Compound; Space group; Theory; Calculated excess of the least direct gap over the band gap by G0W0 with spin-orbit coupling [eV]
Zr₃GeO₈; I4̄2m; G₀W₀@r²SCAN (with r²SCAN's spin-orbit coupling added); 0.20
chalcopyrite MgGeP₂; -; G₀W₀@r²SCAN (with r²SCAN's spin-orbit coupling added); 0.00